| Compound | Symmetry | Case | Theory | Calculated electronic band gap [eV] |
|---|---|---|---|---|
| Hf3ZrN4Se2 | Cm | - | evGW0@PBEsol | 1.2 |
| Ba2Ag2SeTeCl2 | P4mm | - | r²SCAN | 2.0 |
| monoclinic Cs2CaCd2Te4 | C2/m, no. 12 | - | BEEF-vdW | 1.5 |
| trigonal LaAgCdSb2 | P3m1, no. 156 | [11-20], [1-100] shear strain component = +4.5% | DD-r2SCANH | 0.6 |